DFT results

At the rev-vdW-DF2 level, HBr on the Mo/Si-terminated (110) surface of tetragonal MoSi2 (remark: this method missed its lab check on binding energies) shows a Gibbs adsorption energy within the harmonic approximation at 200 °C and 10 Pa of 0.44 eV, a Gibbs adsorption energy within the harmonic approximation at 300 °C and 10 Pa of 0.64 eV and a Gibbs adsorption energy within the harmonic approximation at 400 °C and 10 Pa of 0.85 eV.